Calculations on randomly placed interstitial O atoms in Co2Si (space group Pnma) (12.0 per 100 lattice sites, begun with parallel moments) with r2SCAN on PBEsol geometries (remark: any ferromagnetism of this host is weak, and may not be real; this functional tends to overestimate metals' moments) yield a magnetic moment magnitude averaged over atoms of 0.64 μ_B and a highest absolute value of the atom-resolved magnetic moments m_i of 1.58 μ_B. Calculations on randomly distributed substitutional Co on Al sites in cobalt aluminide (space group Pm-3m) (2.8 per 100 lattice sites, or 6% of the Al sites, begun with parallel moments) with r2SCAN on PBEsol geometries (remark: this functional tends to overestimate metals' moments) yield a magnetic moment magnitude averaged over atoms of 0.28 μ_B and a highest absolute value of the atom-resolved magnetic moments m_i of 2.23 μ_B. With DFT (PBEsol), we obtain for randomly located nitrogen interstitial defects (N_i) in cobalt (space group P6_3/mmc) (12.0 per 100 lattice sites, begun with parallel moments) a magnetic moment magnitude averaged over atoms of 1.21 μ_B and a highest absolute value of the atom-resolved magnetic moments m_i of 1.76 μ_B. Calculations on randomly placed Al atoms on Ni sites in Ni3Al (space group Pm-3m) (5.8 per 100 lattice sites, or 8% of the Ni sites, begun with parallel moments) with r2SCAN on PBEsol geometries (remark: any ferromagnetism of this host is weak, and may not be real; this functional tends to overestimate metals' moments) yield a magnetic moment magnitude averaged over atoms of 0.08 μ_B and a highest absolute value of the atom-resolved magnetic moments m_i of 0.36 μ_B. Calculations on randomly distributed substitutional Co on Si sites in cobalt disilicide (space group Fm-3m) (2.9 per 100 lattice sites, or 4% of the Si sites, begun with parallel moments) with DFT (PBEsol) yield a magnetic moment magnitude averaged over atoms of 0.03 μ_B and a highest absolute value of the atom-resolved magnetic moments m_i of 0.99 μ_B. Calculations on a random distribution of silicon vacancies in cobalt monosilicide (space group P2_13) (6.2 per 100 lattice sites, or 12% of the Si sites, begun with parallel moments) with LDA on PBEsol geometries (remark: not fully relaxed) yield a magnetic moment magnitude averaged over atoms of 0.01 μ_B and a highest absolute value of the atom-resolved magnetic moments m_i of 0.71 μ_B.